Calculated properties

ZrTaTi2Si4 (Pm) | r²SCAN+SOC | density of states within about 0.2 eV of the Fermi level 0.435 states/eV per atom
ordered CaMg1.5Zn0.5 (R-3m, rhombohedral) | AM05 | density of states within about 0.2 eV of the Fermi level 0.670 states/eV per atom
Zr3Te (Pm-3m, cubic), on the lattice of Ti3Te | DFT (PBEsol) | density of states within about 0.2 eV of the Fermi level 1.002 states/eV per atom | Drude plasma energy (mean over directions) 6.341 eV | resistivity times mean free path, ρλ (mean over directions) 6.624 10⁻¹⁶ Ω m²
Ba2PdLi (R3m, rhombohedral) | rVV10+SOC | density of states within about 0.2 eV of the Fermi level 0.988 states/eV per atom
MgAgInAl (Cm, monoclinic) | PBEsol+D3 | density of states within about 0.2 eV of the Fermi level 0.266 states/eV per atom | mean Fermi velocity 10.21 10⁵ m/s
ScWO4 (Cmmm, orthorhombic) | r2SCAN meta-GGA (remark: doubtful: the cells may be in different spin or electronic states, so their differences needn't come from the stated change) | density of states within about 0.2 eV of the Fermi level 0.279 states/eV per atom
L12 TaIr3 (Pm-3m), at 2 GPa | vdW-DF-cx | density of states within about 0.2 eV of the Fermi level 0.365 states/eV per atom | mean Fermi velocity 6.169 10⁵ m/s
BaRuAs (P4/nmm, tetragonal), on the lattice of BaRuP | DFT (PBEsol) | density of states within about 0.2 eV of the Fermi level 0.767 states/eV per atom
YNi3Si2 (Cmmm) | LAK | density of states within about 0.2 eV of the Fermi level 0.568 states/eV per atom
Ta7Pt (I4/mmm) | DFT (PBEsol) | density of states within about 0.2 eV of the Fermi level 0.685 states/eV per atom | shear modulus (Hill average) 87.47 GPa | Young's modulus (Hill average) 232.3 GPa | elastic constant C11 342.8 GPa | elastic constant C12 155.5 GPa | elastic constant C13 178.9 GPa
TiMoN2 (I41/amd) | HSE06 hybrid DFT | density of states within about 0.2 eV of the Fermi level 0.469 states/eV per atom
CoAl4 (I4/m) | vdW-DF2 | density of states within about 0.2 eV of the Fermi level 0.451 states/eV per atom
ruthenium dinitride (Pnnm, orthorhombic), +3% uniaxial strain along [001] | r2SCAN meta-GGA (remark: doubtful: the average over energy may be far from the value at the Fermi level itself, and can even change the other way) | density of states within about 0.2 eV of the Fermi level 0.377 states/eV per atom
RhPt5 (Cmmm, orthorhombic), +3% biaxial strain in the (010) plane, other dimensions held | DFT (PBEsol) | density of states within about 0.2 eV of the Fermi level 1.995 states/eV per atom | energy relative to the unstrained cell 47.22 meV/atom | mean in-plane stress, positive in tension 15.51 GPa
MgYPdGa (F-43m) | DFT-LDA | density of states within about 0.2 eV of the Fermi level 0.486 states/eV per atom | mean Fermi velocity 6.272 10⁵ m/s
TaCuZn2 (P4/mmm, tetragonal) | DFT (PBEsol) | density of states within about 0.2 eV of the Fermi level 0.371 states/eV per atom | mean Fermi velocity 6.739 10⁵ m/s | shear modulus (Hill average) 68.97 GPa | Young's modulus (Hill average) 180.2 GPa | elastic constant C11 253.5 GPa | elastic constant C12 101.2 GPa
CuSc2O (R3m), +3% biaxial strain in the (0001) plane, other dimensions held | WC | density of states within about 0.2 eV of the Fermi level 0.766 states/eV per atom | mean Fermi velocity 2.238 10⁵ m/s
Mn2CoSn (F-43m, cubic) | r2SCAN meta-GGA | density of states within about 0.2 eV of the Fermi level 0.226 states/eV per atom | mean Fermi velocity 7.627 10⁵ m/s | spin polarisation near the Fermi level 45.43 % | largest spin moment on one atom 3.922 μB
CuPdP (P4/nmm, tetragonal) | r²SCAN+rVV10 | density of states within about 0.2 eV of the Fermi level 0.523 states/eV per atom
211 MAX phase Ta2AlC, +2.4% biaxial strain in the (10-10) plane | r²SCAN+SOC | density of states within about 0.2 eV of the Fermi level 0.329 states/eV per atom | energy relative to the unstrained cell 19.08 meV/atom | mean in-plane stress, positive in tension 8.822 GPa
2H-niobium diselenide, +1.5% biaxial strain in the (0001) plane | DFT-LDA | density of states within about 0.2 eV of the Fermi level 1.002 states/eV per atom | energy relative to the unstrained cell 5.900 meV/atom | mean in-plane stress, positive in tension 2.850 GPa
NbMoRuC (P-6m2) | DFT-LDA | density of states within about 0.2 eV of the Fermi level 0.590 states/eV per atom
MoAu (P21/m, monoclinic) | HSE06 hybrid DFT (remark: doubtful) | density of states within about 0.2 eV of the Fermi level 0.443 states/eV per atom
Ti3MoRh2 (P4/mmm), on the lattice of Ti3MoCu2 | HSE06 hybrid DFT | density of states within about 0.2 eV of the Fermi level 0.468 states/eV per atom